Simulation summary

Calculations on Zn5Te4S in #156 with r²SCAN+rVV10 yield an atomic volume of 26.3 Å3/atom.
Calculations on the strontium thulium tantalum oxide Sr2TmTaO6 in #14 with DFT-r2SCAN yield a ρ of 7.46 g/cc and an energy above the lowest-energy combination of other phases of -58 meV per atom.
Calculations on the aluminum vanadium oxide AlVO4 in #2 with Boltzmann equation in r²SCAN yield a Wigner coherence term as a fraction of the total lattice thermal conductivity at 300 K (r2SCAN, Boltzmann transport) of 8.01 %, a κph anisotropy (most conductive over least conductive direction) at T = 300 K in r2SCAN of 1.35, a lowest directional κL at 300 K (r2SCAN) of 6.83 W m-1 K-1, a mean fractional phonon linewidth ⟨Γ/ω⟩ at T = 300 K from r²SCAN of 1.3 % and a r2SCAN BTE lattice thermal conductivity at 300 K, averaged over x, y and z of 8.08 W m-1 K-1.
Calculations on Ag2TeS3 in Cc with r²SCAN+rVV10 yield a ρ of 5.39 g/cc, an energy above the lowest-energy combination of other phases of -5 meV per atom and a cohesive energy of the solid of 3.10 eV/atom.
Calculations on NaGeTe2 in #2 with DFT-r2SCAN yield a magnetic moment of 0.00 μB/atom.
With Boltzmann equation in r²SCAN, we obtain for Mn2CrSbO6 in #146 (temperature: 300) a mean fractional phonon linewidth ⟨Γ/ω⟩ at T = 300 K from r²SCAN of 1.7 % and a Wigner coherence term as a fraction of the total lattice thermal conductivity at 300 K (r2SCAN, Boltzmann transport) of 2.92 %.
With Boltzmann equation in PBEsol, we obtain for Tl2SiSe3 in #2 (temperature: 300) a phonon ⟨Γ/ω⟩ at 300 K (PBEsol, BTE) of 13.88 %.
Calculations on NiGeF6 in #148 with DFT-HSE06 yield a computed E_gap of 6.38 eV.